Computed values

OFR2 run on CrCa2O4 in I4/mmm, #139 finished: theoretical Eg = 0.00 eV
HSE06 run on Ca3GeO5 in I4/mcm, #140 finished: theoretical Eg = 4.41 eV
r2SCAN run on Mo2N in I41/amd, +3.6% shear strain between [110] and [001] finished: theoretical Eg = 0.00 eV; vs observed: unstrained Mo2N (phase not stated): band gap 0 eV (a metal, no gap)
r2SCAN run on Al3NiPt2 in Fmmm, #69 finished: theoretical Eg = 0.00 eV